First-principles data

Ba₂Ti₂Fe₂As₄O (Fmmm, No. 69), S substituting for As (S_As) (next to 4 Ti), 1 in every 12 substituted; r²SCAN+SOC; DOS within ~0.4 eV of E_F: 0.612 states/eV per atom
Y₂ZnAl₃ (Fmmm, No. 69), neutral missing Zn atom (V_Zn), supercell of 36 atoms; r²SCAN; DOS within ~0.4 eV of E_F: 0.497 states/eV per atom
V9Mo2 (C2/m); LDA; DOS within ~0.4 eV of E_F: 1.362 states/eV per atom
Nb₂WMoSe₈ (P1, No. 1); GFN1-xTB (tight binding); DOS within ~0.4 eV of E_F: 0.614 states/eV per atom
Cu₃Si (tricopper silicide) (Pmmn, No. 59), neutral missing Cu atom (V_Cu) (site 2 of 2), supercell of 32 atoms; LDA; DOS within ~0.4 eV of E_F: 0.274 states/eV per atom
HfNb2Al2 (P4/mbm), Hg substituting for Al, 1 in 12; r²SCAN+rVV10; DOS within ~0.4 eV of E_F: 0.660 states/eV per atom
ScAgZnAl (F-43m, No. 216), Sn substituting for Al (Sn_Al), 1 in every 8 substituted; rev-vdW-DF2; DOS within ~0.4 eV of E_F: 0.351 states/eV per atom
Ba₂Bi (I4/mmm, No. 139), Pb substituting for Bi (Pb_Bi), 1 in every 10 substituted; HSE06 (remark: doubtful: the average over energy may be far from the value at the Fermi level itself, and can even change the other way); DOS within ~0.4 eV of E_F: 0.375 states/eV per atom
Fe₄Pt₅Ni₄ (P-1, No. 2), neutral antisite Ni on the Pt sublattice (Ni_Pt) (next to 4 Fe and 8 Pt), supercell of 26 atoms; HSE06; DOS within ~0.4 eV of E_F: 0.260 states/eV per atom; degree of spin polarisation around E_F: -9.70 %; net magnetic moment of the simulation cell (spin only): 37.96 μ_B; largest on-site spin moment: 3.574 μ_B
BaPtGa (P2₁3, No. 198), neutral missing Ga atom (V_Ga), supercell of 24 atoms; HSE06; DOS within ~0.4 eV of E_F: 0.438 states/eV per atom
CuMnBr₆ (C2/m, No. 12); r²SCAN+rVV10; DOS within ~0.4 eV of E_F: 0.588 states/eV per atom; degree of spin polarisation around E_F: -13.86 %; largest on-site spin moment: 3.294 μ_B
Sc₄CoPd₂Zn (R-3m, No. 166), neutral missing Pd atom (V_Pd), supercell of 32 atoms; PBEsol; DOS within ~0.4 eV of E_F: 0.691 states/eV per atom
hexagonal hafnium diboride, Ni substituting for Hf (Ni_Hf), 1 in every 8 substituted; r²SCAN; DOS within ~0.4 eV of E_F: 0.188 states/eV per atom
InPS (P2₁/m, No. 11); HSE06; DOS within ~0.4 eV of E_F: 0.078 states/eV per atom
Au₂In₃Sb (P-4m2, No. 115); HSE06; DOS within ~0.4 eV of E_F: 0.321 states/eV per atom
MnAl (manganese aluminum) (Pm-3m, No. 221); WC; DOS within ~0.4 eV of E_F: 1.041 states/eV per atom; degree of spin polarisation around E_F: -34.81 %
Ti₄C₃Bi (P6₃/mmc, No. 194), As substituting for Bi (As_Bi), 25% As doping; v2-sregTM; DOS within ~0.4 eV of E_F: 0.449 states/eV per atom
Ir₄Zn₃Si (I4/mmm, No. 139); LDA; DOS within ~0.4 eV of E_F: 0.320 states/eV per atom
BaPt₄In (F-43m, No. 216), neutral missing In atom (V_In), supercell of 24 atoms; HSE06; DOS within ~0.4 eV of E_F: 0.319 states/eV per atom
YbMn₂Ge₂ (I4/mmm, No. 139), neutral missing Yb atom (V_Yb), supercell of 25 atoms; mBEEF (remark: 4f moments left out); DOS within ~0.4 eV of E_F: 0.532 states/eV per atom; degree of spin polarisation around E_F: -34.03 %; net magnetic moment of the simulation cell (spin only): 24.8 μ_B; largest on-site spin moment: 2.822 μ_B
KCu₄S₃ (P4/mmm, No. 123), neutral missing Cu atom (V_Cu), supercell of 32 atoms; PBEsol; DOS within ~0.4 eV of E_F: 0.554 states/eV per atom
AgCuIn₂Bi₂ (F222, No. 22); HSE06; DOS within ~0.4 eV of E_F: 0.332 states/eV per atom
Ta₆RhPt₅ (Immm, No. 71); PBEsol; DOS within ~0.4 eV of E_F: 0.584 states/eV per atom; G_H: 127.9 GPa; Young's modulus (Voigt–Reuss–Hill average): 331.5 GPa; Voigt-Reuss-Hill Poisson ratio ν_VRH: 0.296; v_L (polycrystal): 4.821 km s⁻¹; transverse sound velocity v_t of the polycrystalline aggregate: 2.596 km s⁻¹
ZrAgCu (P-6m2, No. 187), neutral missing Zr atom (V_Zr), supercell of 36 atoms; r²SCAN; DOS within ~0.4 eV of E_F: 0.657 states/eV per atom